Computed values

compound	symmetry	system	functional	remark	result
LiNbO3-type magnesium metastannate (11-20)	-	slab thickness = 10.5 Å	PBEsol	-	surface energy 1.64 J/m2
monoclinic zinc tungstate	P2/c	palladium at the zinc position (Pd<sub>Zn</sub>), 1/4 substitution	PBEsol+DMFT	-	largest lasting moment of a d shell in the paramagnet 1.544 μB; largest instantaneous moment of a d shell 1.677 μB
tetragonal SrRhGe<sub>3</sub> (strontium rhodium germanide)	I4mm	-	HISS	-	calculated band gap 0.00 eV
trigonal HfMoAs (hafnium molybdenum arsenide)	P31m	germanium at the arsenic position (Ge<sub>As</sub>) (9-fold site), 1/9 substitution	PBEsol	-	substitution energy 0.58 eV
BaIrIn2	Cmcm	(001) surface, 8.1 Å film	HSE06	-	work function 3.38 eV
CuWO3F2	P21/m	Ni substituting for Cu, 1 in 4	AK13	doubtful	net spin moment of the cell 3 μB; largest spin moment on one atom 1.760 μB
tetragonal Cd<sub>3</sub>SnSe<sub>4</sub> (cadmium tin selenide)	I-42m	-	HSE06	doubtful	mean electron effective mass 0.75 m_e
tetragonal Mg<sub>5</sub>Ag<sub>4</sub>Cu intermetallic	P4/mmm	(110) face, slab thickness = 9.1 Å	r2SCAN	-	mean distance to the nearest neighbour 2.760 Å; distance between the film's outermost nuclei 7.064 Å; shortest distance between two atoms 2.601 Å
AlB2-type zirconium diboride	-	vanadium at the zirconium position, 1/8 substitution	r²SCAN+SOC	-	substitution energy 1.78 eV
NbMo3S2Se6	P-6m2	As substituting for Se (site 3 of 3), 1 in 18	HSE06+D3(BJ)	-	substitution energy 1.63 eV
CrCo5	C2/m	-	PBEsol	doubtful	volume 10.3 Å³/atom
hexagonal HfZr<sub>2</sub>N<sub>3</sub> (hafnium zirconium nitride)	P-6m2	neutral zirconium vacancy (V<sub>Zr</sub>) (site 3 of 3), 48 atoms/cell	HISS	-	density of states within about 0.4 eV of the Fermi level 0.198 states/eV per atom
Sr2CaPd4Sb3	C222	In substituting for Pd (site 2 of 3), 1 in 12	r²SCAN-L	-	density of states within about 0.4 eV of the Fermi level 0.414 states/eV per atom
1T-niobium ditelluride	-	lead at the niobium position (Pb<sub>Nb</sub>), 11.1% Pb doping	rVV10	doubtful: the cells may differ in a second way, such as a distortion that only some of them made, so their differences needn't come from the stated change	density of states within about 0.4 eV of the Fermi level 0.551 states/eV per atom
tetragonal Cs<sub>2</sub>TiBr<sub>5</sub>I (100)	I4mm	slab thickness = 3.8 Å	r2SCAN	-	ionization energy 6.27 eV
monoclinic ScHf<sub>3</sub>Al<sub>8</sub> intermetallic	Cm	thallium at the aluminum position (Tl<sub>Al</sub>) (site 2 of 4), 1/24 substitution	PBEsol	-	density of states within about 0.4 eV of the Fermi level 0.376 states/eV per atom
rhombohedral magnesium hexafluorostannate	R-3	bismuth at the tin position (Bi<sub>Sn</sub>), 1/4 substitution	HSE06	-	calculated widest gap near the Fermi level 3.597 eV; calculated gap between filled and empty levels 1.492 eV; net spin moment of the cell 1 μB
As3Te4	C2/m	-	r²SCAN+D3(BJ)	-	density 6.244 g/cm³; mean distance to the nearest neighbour 2.772 Å; mean distance from Te to its 3 nearest neighbours 2.860 Å
Ru2IrSi3	P4/mmm	(101) surface, 8.4 Å film	HSEsol	-	density of states within about 0.2 eV of the Fermi level 0.304 states/eV per atom
trigonal InAl<sub>3</sub>P<sub>2</sub>As<sub>2</sub>	P3m1	neutral arsenic vacancy (V<sub>As</sub>) (next to 3 Al and 1 In), 72-atom cell, chemical potentials of the pure elements	r²SCAN+D4	doubtful	formation energy 4.26 eV
tetragonal GdScSi (gadolinium scandium silicide)	I4/mmm	(100) face, slab thickness = 8.3 Å	PBEsol+SOC	-	work function 3.31 eV
fluorite-type platinum dialuminide	-	lutetium at the platinum position (Lu<sub>Pt</sub>), 1/16 substitution	r2SCAN	-	density of states within about 0.4 eV of the Fermi level 0.358 states/eV per atom
tetragonal Au<sub>15</sub>AgIn<sub>4</sub> intermetallic	P4/mmm	neutral indium vacancy (V<sub>In</sub>) (site 2 of 2), 40-atom cell, chemical potentials of the pure elements	PET-OMat-S (machine-learned potential)	-	formation energy 0.56 eV
Ti5Ge3	Fmmm	neutral Ti vacancy (11-fold site), 32-atom cell	PBEsol	-	density of states within about 0.4 eV of the Fermi level 1.038 states/eV per atom
Ni3Cu3S8	R-3m	Au substituting for Cu (6-fold site), 1 in 6	WC	-	density of states within about 0.4 eV of the Fermi level 0.639 states/eV per atom
tetragonal MgCd<sub>4</sub>Se<sub>5</sub> (magnesium cadmium selenide)	I-4	(100) face, slab thickness = 14.4 Å	HISS	-	calculated smallest direct gap 1.860 eV
monoclinic Ta<sub>7</sub>WC<sub>4</sub> (tantalum tungsten carbide)	Pm	vanadium at the tantalum position (site 5 of 7), 1/14 substitution	PBEsol	-	density of states within about 0.4 eV of the Fermi level 0.340 states/eV per atom
orthorhombic CsRbPb<sub>2</sub>Bi<sub>2</sub> intermetallic	Imm2	(010) face, slab thickness = 7.0 Å	HSE06	-	calculated band gap 1.24 eV
CsUZrTe5	Pmma	neutral Zr vacancy, 32-atom cell	PBEsol	-	mean outward shift of the defect site's first shell of neighbours -0.112 Å; largest shift of a host atom 0.238 Å
tetragonal Au<sub>2</sub>Zn<sub>2</sub>In intermetallic	I4/mmm	neutral indium vacancy (V<sub>In</sub>), 25-atom cell, chemical potentials of the pure elements	PET-OMAD-S (machine-learned potential)	-	formation energy 0.93 eV
imiterite (Ag<sub>2</sub>HgS<sub>2</sub>)	P2<sub>1</sub>/c	(100) face, slab thickness = 11.6 Å	PBEsol	-	ionization energy 5.52 eV
HfMnIr2	Fm-3m	(110) surface, 4.4 Å film	PET-OMat-S (machine-learned potential)	-	surface energy 1.69 J/m2